r2SCAN gives HgMgTlY in F-43m a cell length a of 7.259 Å.
PET-MAD-S 1.6 (machine-learned potential) gives As2BaMgSr in Cmc21 a V/N of 31 Å³/atom.